PET-OMat-S (machine-learned potential) gives CoMo₆W (space group C2/m, no. 12) (remark: not the ground state; doubtful: the cell and its end members may not have kept one structure) an energy of mixing from WMo3 and CoMo3 in the Immm structure of 18.16 meV/atom.